DFT results

With binary-encounter-Bethe (BEB) theory on Hartree-Fock orbitals with an ωB97M-V threshold, we obtain for gaseous Me2S (name: dimethyl sulfide) a peak total electron-impact ionization cross section of 9.73 Å².
Calculations on gaseous SiF2(OSiH3) (name: difluoro(siloxo)silicon) with binary-encounter-Bethe (BEB) theory on Hartree-Fock orbitals with an ωB97M-V threshold (remark: not checked against measurements) yield a peak total electron-impact ionization cross section of 8.96 Å² and an electron energy at the peak of the ionization cross section of 90 eV.
With binary-encounter-Bethe (BEB) theory on Hartree-Fock orbitals with an ωB97M-V threshold, we obtain for gaseous [LiBr]2 (name: lithium bromide dimer) (remark: not checked against measurements) a peak total electron-impact ionization cross section of 11.9 Å² and an electron energy at the peak of the ionization cross section of 55 eV.
With binary-encounter-Bethe (BEB) theory on Hartree-Fock orbitals with an ωB97M-V threshold, we obtain for gaseous GeHF2Cl (name: chlorodifluorogermane) a peak total electron-impact ionization cross section of 7.42 Å².
With binary-encounter-Bethe (BEB) theory on Hartree-Fock orbitals with an ωB97M-V threshold, we obtain for gaseous HfF4(SMe2) (name: (dimethyl sulfide)tetrafluorohafnium) (remark: not checked against measurements; Hartree-Fock's electronic state may differ from DFT's) a peak total electron-impact ionization cross section of 14.9 Å² and an electron energy at the peak of the ionization cross section of 96 eV.
With binary-encounter-Bethe (BEB) theory on Hartree-Fock orbitals with an ωB97M-V threshold, we obtain for gaseous GeH2(OH) (name: dihydrido(hydroxo)germanium) (remark: not checked against measurements) a peak total electron-impact ionization cross section of 5.87 Å² and an electron energy at the peak of the ionization cross section of 71 eV.
With binary-encounter-Bethe (BEB) theory on Hartree-Fock orbitals with an ωB97M-V threshold, we obtain for gaseous W(CO)3(PH3) (name: tricarbonyl(phosphine)tungsten) (remark: not checked against measurements; Hartree-Fock's electronic state may differ from DFT's) a peak total electron-impact ionization cross section of 18.6 Å² and an electron energy at the peak of the ionization cross section of 76 eV.
Calculations on gaseous SF5 (name: sulfur pentafluoride) with binary-encounter-Bethe (BEB) theory on Hartree-Fock orbitals with an ωB97M-V threshold yield a peak total electron-impact ionization cross section of 6.93 Å².
With binary-encounter-Bethe (BEB) theory on Hartree-Fock orbitals with an ωB97M-V threshold, we obtain for gaseous AlMe(PH3) (name: methyl(phosphine)aluminium) (remark: not checked against measurements) a peak total electron-impact ionization cross section of 12.2 Å² and an electron energy at the peak of the ionization cross section of 56 eV.
With binary-encounter-Bethe (BEB) theory on Hartree-Fock orbitals with an ωB97M-V threshold, we obtain for gaseous RuI2(CO)4 (name: tetracarbonyldiiodoruthenium) (remark: not checked against measurements; Hartree-Fock's electronic state may differ from DFT's) a peak total electron-impact ionization cross section of 24.0 Å² and an electron energy at the peak of the ionization cross section of 73 eV.
Calculations on gaseous TiCl3(NEt2) (name: trichloro(diethylamido)titanium) with binary-encounter-Bethe (BEB) theory on Hartree-Fock orbitals with an ωB97M-V threshold (remark: not checked against measurements; Hartree-Fock's electronic state may differ from DFT's) yield a peak total electron-impact ionization cross section of 23.9 Å² and an electron energy at the peak of the ionization cross section of 76 eV.
With binary-encounter-Bethe (BEB) theory on Hartree-Fock orbitals with an ωB97M-V threshold, we obtain for gaseous RuHF (name: fluorohydridoruthenium) (remark: not checked against measurements; Hartree-Fock's electronic state may differ from DFT's; a ground state's spin is unsure) a peak total electron-impact ionization cross section of 5.95 Å² and an electron energy at the peak of the ionization cross section of 90 eV.
Calculations on gaseous TeMeBr (name: bromo(methyl)tellurium) with binary-encounter-Bethe (BEB) theory on Hartree-Fock orbitals with an ωB97M-V threshold (remark: not checked against measurements) yield a peak total electron-impact ionization cross section of 12.2 Å² and an electron energy at the peak of the ionization cross section of 59 eV.
Calculations on gaseous CH2FI (name: fluoroiodomethane) with binary-encounter-Bethe (BEB) theory on Hartree-Fock orbitals with an ωB97M-V threshold (remark: not checked against measurements) yield a peak total electron-impact ionization cross section of 8.29 Å² and an electron energy at the peak of the ionization cross section of 68 eV.
Calculations on gaseous CBr2I2 (name: dibromodiiodomethane) with binary-encounter-Bethe (BEB) theory on Hartree-Fock orbitals with an ωB97M-V threshold (remark: not checked against measurements) yield a peak total electron-impact ionization cross section of 19.4 Å² and an electron energy at the peak of the ionization cross section of 60 eV.
Calculations on gaseous Ge(SiH3)3 (name: tris(silyl)germanium) with binary-encounter-Bethe (BEB) theory on Hartree-Fock orbitals with an ωB97M-V threshold (remark: not checked against measurements) yield a peak total electron-impact ionization cross section of 17.1 Å² and an electron energy at the peak of the ionization cross section of 57 eV.
With binary-encounter-Bethe (BEB) theory on Hartree-Fock orbitals with an ωB97M-V threshold, we obtain for gaseous Sn(OH)(dmamp) (name: (1-dimethylamino-2-methyl-2-propoxo)(hydroxo)tin) (remark: not checked against measurements) a peak total electron-impact ionization cross section of 24.2 Å² and an electron energy at the peak of the ionization cross section of 78 eV.
With binary-encounter-Bethe (BEB) theory on Hartree-Fock orbitals with an ωB97M-V threshold, we obtain for gaseous Ir(allyl)(CO) (name: (allyl)(carbonyl)iridium) (remark: not checked against measurements; Hartree-Fock's electronic state may differ from DFT's) a peak total electron-impact ionization cross section of 16.8 Å² and an electron energy at the peak of the ionization cross section of 76 eV.
Calculations on gaseous AlH2(NHMe) (name: dihydrido(methylamido)aluminium) with binary-encounter-Bethe (BEB) theory on Hartree-Fock orbitals with an ωB97M-V threshold (remark: not checked against measurements) yield a peak total electron-impact ionization cross section of 9.06 Å² and an electron energy at the peak of the ionization cross section of 68 eV.
With binary-encounter-Bethe (BEB) theory on Hartree-Fock orbitals with an ωB97M-V threshold, we obtain for gaseous GaCl3(CO) (name: carbonyltrichlorogallium) (remark: not checked against measurements) a peak total electron-impact ionization cross section of 13.7 Å² and an electron energy at the peak of the ionization cross section of 78 eV.
Calculations on gaseous Fe(C6H6) (name: (benzene)iron) with binary-encounter-Bethe (BEB) theory on Hartree-Fock orbitals with an ωB97M-V threshold (remark: not checked against measurements; Hartree-Fock's electronic state may differ from DFT's; spin-contaminated) yield a peak total electron-impact ionization cross section of 17.2 Å² and an electron energy at the peak of the ionization cross section of 74 eV.
Calculations on gaseous P(vinyl)3 (name: trivinylphosphine) with binary-encounter-Bethe (BEB) theory on Hartree-Fock orbitals with an ωB97M-V threshold (remark: not checked against measurements) yield a peak total electron-impact ionization cross section of 17.9 Å² and an electron energy at the peak of the ionization cross section of 70 eV.
With binary-encounter-Bethe (BEB) theory on Hartree-Fock orbitals with an ωB97M-V threshold, we obtain for gaseous GaF2Cl (name: chlorodifluorogallium) a peak total electron-impact ionization cross section of 6.98 Å².
With binary-encounter-Bethe (BEB) theory on Hartree-Fock orbitals with an ωB97M-V threshold, we obtain for gaseous Ga(OH)2 (name: dihydroxogallium) (remark: not checked against measurements) a peak total electron-impact ionization cross section of 6.36 Å² and an electron energy at the peak of the ionization cross section of 92 eV.
Calculations on gaseous V(NMe2)4 (name: tetrakis(dimethylamido)vanadium) with binary-encounter-Bethe (BEB) theory on Hartree-Fock orbitals with an ωB97M-V threshold (remark: not checked against measurements; Hartree-Fock's electronic state may differ from DFT's) yield a peak total electron-impact ionization cross section of 34.5 Å² and an electron energy at the peak of the ionization cross section of 77 eV.
Calculations on gaseous GeF4(NCMe) (name: (acetonitrile)tetrafluorogermanium) with binary-encounter-Bethe (BEB) theory on Hartree-Fock orbitals with an ωB97M-V threshold (remark: not checked against measurements) yield a peak total electron-impact ionization cross section of 11.4 Å² and an electron energy at the peak of the ionization cross section of 104 eV.
With binary-encounter-Bethe (BEB) theory on Hartree-Fock orbitals with an ωB97M-V threshold, we obtain for gaseous AlMe(dmae) (name: (2-dimethylaminoethoxo)(methyl)aluminium) (remark: not checked against measurements) a peak total electron-impact ionization cross section of 19.7 Å² and an electron energy at the peak of the ionization cross section of 74 eV.
With binary-encounter-Bethe (BEB) theory on Hartree-Fock orbitals with an ωB97M-V threshold, we obtain for gaseous GaMe3(SMe2) (name: (dimethyl sulfide)trimethylgallium) (remark: not checked against measurements) a peak total electron-impact ionization cross section of 21.7 Å² and an electron energy at the peak of the ionization cross section of 72 eV.
Calculations on gaseous GaBr3(C2H4) (name: tribromo(ethylene)gallium) with binary-encounter-Bethe (BEB) theory on Hartree-Fock orbitals with an ωB97M-V threshold (remark: not checked against measurements) yield a peak total electron-impact ionization cross section of 18.9 Å² and an electron energy at the peak of the ionization cross section of 67 eV.
Calculations on gaseous GeOF2 (name: difluorooxogermanium) with binary-encounter-Bethe (BEB) theory on Hartree-Fock orbitals with an ωB97M-V threshold yield a peak total electron-impact ionization cross section of 5.73 Å².
Calculations on gaseous Si(CH2SiMe3)F3 (name: trifluoro(trimethylsilylmethyl)silane) with binary-encounter-Bethe (BEB) theory on Hartree-Fock orbitals with an ωB97M-V threshold (remark: not checked against measurements) yield a peak total electron-impact ionization cross section of 18.5 Å² and an electron energy at the peak of the ionization cross section of 83 eV.
Calculations on gaseous Fe(acac)2 (name: bis(acetylacetonato)iron) with binary-encounter-Bethe (BEB) theory on Hartree-Fock orbitals with an ωB97M-V threshold (remark: not checked against measurements; Hartree-Fock's electronic state may differ from DFT's) yield a peak total electron-impact ionization cross section of 30.9 Å² and an electron energy at the peak of the ionization cross section of 84 eV.